Calculated properties

Q: What does HSE06 hybrid DFT give for a (11-20) film of Au4 Mg1 Y1 Zn2 (about 9 Å thick)?
A: The vacuum work function is 4.2 eV.